DFT results

1. orthorhombic IrGe₄ (Ccce, No. 68): r²SCAN formation energy -0.02 eV per atom
2. orthorhombic La₃Y₂Ag₃ (Immm, No. 71): r²SCAN formation energy -0.18 eV per atom
3. monoclinic Na₂ScPaSe₄ (P2/m, No. 10): r²SCAN formation energy -1.66 eV per atom
4. monoclinic C₄H₆I₂S₃ (P2₁/c, No. 14): r2SCAN+rVV10 formation energy -0.05 eV per atom
5. rhombohedral Cs₅InPb₈ (R3̄m, No. 166): r²SCAN formation energy -0.35 eV per atom
6. monoclinic SrAlF₅ (P2₁/c, No. 14): r²SCAN formation energy -4.06 eV per atom
7. triclinic V₁₃Mn₂ (P1̄, No. 2): r²SCAN formation energy -0.05 eV per atom
8. Sr2YRh9 (R-3m): r²SCAN formation energy -0.30 eV per atom
9. tetragonal ScMgCu₄Al₂ (P4/mmm, No. 123): r²SCAN formation energy -0.29 eV per atom
10. inverse Heusler Mn₂NiIn: r²SCAN formation energy -0.10 eV per atom
11. monoclinic OsSeS (P2₁/c, No. 14): r²SCAN formation energy -0.35 eV per atom
12. orthorhombic Rh₅Pt (Cmmm, No. 65): r²SCAN formation energy -0.02 eV per atom
13. Sc20O19 (I4/m): r²SCAN formation energy -3.05 eV per atom
14. triclinic MgCoO(PO₄) (P1̄, No. 2): r2SCAN+U formation energy -2.29 eV per atom
15. SrMgAu2Si2 (P-3m1): r²SCAN formation energy -0.52 eV per atom
16. tetragonal Ca₃Mn₂CmO₈ (P4mm, No. 99): r2SCAN+U formation energy -2.87 eV per atom